Calculated properties

According to SCAN, tetrataenite (FeNi) (remark: doubtful: it includes the strain energy of another functional's geometry) has a ΔE_mix vs. Fm-3m Ni and Fm-3m Fe of -252.3 meV per atom. According to DFT-PBE, L12 Fe3Ni (space group Pm-3m, cubic) (remark: doubtful: the cell and its end members may not have kept one structure) has a ΔE_mix vs. Fm-3m Ni and Fm-3m Fe of -60.01 meV per atom.